{"compound": "B₅N₃PAs", "space_group": "Imm2, orthorhombic", "system": "strained +1.5% in shear between [001] and [100]", "method": "DFT (r2SCAN)", "theoretical smallest direct gap [eV]": 0.718}